First-principles data

Calculations on a nearest-neighbor F<sub>O</sub>–Li<sub>Zn</sub> pair in monoclinic IGZO (InGaZnO<sub>4</sub>) in P2/m, monoclinic (Ga and Zn ordered in rows, charge +2, spin 1, on the O site with 3 In and 1 Zn at a mean 2.12 Å, about C1 symmetry, nucleus: Zn with 4 O at 1.93 to 1.99 Å, 2.55 Å from the atom with the most spin) with HSE06 yield a ⁶⁷Zn quadrupolar coupling constant C<sub>Q</sub> of -6.87 MHz, an asymmetry of the EFG tensor of 0.38, a N↑ − N↓ in the atom's Voronoi cell of 0.008 electrons, a s contribution to the site's PAW-sphere spin magnetisation of -0.005 electrons, a net p-electron spin within the atom's projector augmented-wave sphere of -0.005 electrons and a d-projected spin magnetization within the atom's PAW sphere of 0.018 electrons. Calculations on an O atom (bonded to 2 In and 2 Zn; to 1 In and 2 Zn without the defect; 3.90 Å from the defect) at an O vacancy holding two H (charge 0; as two H on metals; the missing O was bonded to 4 In; nearest metals In at 2.1 Å, In at 2.1 Å, In at 2.3 Å, In at 2.5 Å and In at 3.5 Å) in amorphous InZnO_x (In/Zn = 1/1) with r2SCAN (remark: not checked against measurements; a learned potential made the glass; includes a lasting rearrangement of the glass; with the core hole its sign may differ) yield an initial-state chemical shift of the O 1s binding energy from its mean in the defect-free film of -0.59 eV and an initial-state contribution to the O 1s binding energy shift, referenced to the same atom with no defect present of -0.08 eV. With r2SCAN, we obtain for an In atom (bonded to 6 O; 2.77 Å from the defect) at interstitial H (charge -1; as H on metal; nearest metals Ga at 1.8 Å, In at 1.8 Å, Zn at 2.5 Å, In at 2.8 Å and Ga at 2.8 Å) in amorphous multicomponent oxide with In, Ga and Zn cations in a mole ratio of 4:2:3 (remark: such values missed their lab check, which had only other elements; a learned potential made the glass; usually not the lowest form at this charge; the sign means little, as η is near 1) a C_Q(¹¹⁵In) of 128 MHz and an asymmetry η<sub>Q</sub> of the quadrupole coupling tensor of 0.93. With scalar-relativistic MP2, we obtain for the antimony–cesium neutral-atom pair in isolation (lowest electronic state found, head-on collision, by centre-of-mass energy) (remark: not checked against measurements) an internuclear separation at closest approach for E = 1 eV of 2.574 angstrom, an internuclear separation at closest approach for E = 3 eV of 2.277 angstrom, an internuclear separation at closest approach for E = 10 eV of 1.958 angstrom, an internuclear separation at closest approach for E = 30 eV of 1.656 angstrom, an internuclear separation at closest approach for E = 100 eV of 1.313 angstrom and an internuclear separation at closest approach for E = 300 eV of 1.024 angstrom. Calculations on HCN on Hf/N-terminated HfN(100) with detailed balance with unit sticking on optB88-vdW//rev-vdW-DF2 (remark: the same calculation in rev-vdW-DF2 missed its lab check on binding energies; the program warned about an electronic state) yield a log10 of the thermal desorption rate constant k<sub>des</sub> in s⁻¹ at 200 °C of -3.5, a log10 of the thermal desorption rate constant k<sub>des</sub> in s⁻¹ at 300 °C of 0.0 and a log10 of the thermal desorption rate constant k<sub>des</sub> in s⁻¹ at 400 °C of 2.5. Calculations on an inhibitor layer of chlorotrimethylsilane (bound by SiMe3Cl + H* → SiC3H9* + HCl) on amorphous SiO<sub>2</sub> with 4.1 OH per 100 Å² of surface (1.45 nm² cell) with HSE06-D3(BJ)//r²SCAN+rVV10 (remark: r2SCAN+rVV10 missed its lab check on layers' densities and losses; one patch of a glass that a learned potential made; the slab has a lower form; this layer may not form) yield a differential reaction energy per molecule between coverages of 0 and 0.7 nm⁻² of -0.40 eV, a differential reaction energy per molecule between coverages of 0.7 and 1.4 nm⁻² of -0.37 eV, a differential reaction energy per molecule between coverages of 1.4 and 2.1 nm⁻² of -0.21 eV, a differential reaction energy per molecule between coverages of 2.1 and 2.8 nm⁻² of 0.04 eV and a differential reaction energy per molecule between coverages of 2.8 and 3.4 nm⁻² of 0.33 eV. Calculations on the band of the Ge-H stretch of GeH bonded to Ge and two Si (one mode per cell) at the reacting site after the step NH3(g) → NH2* + H* (at the two atoms of one dimer (bare Ge and bare Ge)) on otherwise H-passivated Si(001)-(2×1) surface (2.4 nm² cell) with PBEsol (remark: the product may have lower forms) yield a harmonic vibrational wavenumber ν̃ of 2017 cm^-1. Calculations on H atom adsorption on the (0001) surface of hexagonal ruthenium metal (Ru) in P6<sub>3</sub>/mmc, hexagonal (unreconstructed, with the A step (close-packed, with a square microfacet), on the vicinal (01-19) surface with terraces 10.5 Å wide on average, between A and B steps in turn, one H per 8.1 Å of step, with H in the terrace's middle, in an hcp hollow, bonded to 3 Ru of the terrace) with PBEsol (remark: converged only to about 0.04 eV) yield a WF shift vs. the pristine surface of -0.04 eV.